First-principles data

Task: estimate the LDA (VWN) result for hafnium orthosilicate in Cmmm, #65.
Answer: theoretical minimum direct band gap 1.760 eV

Q: What does DFT-HSE06 give for 27H-silicon carbide in P3m1, #156 (-0.5% biaxial strain parallel to (0001))?
A: The out-of-plane strain normal to (0001) is 0.102 %.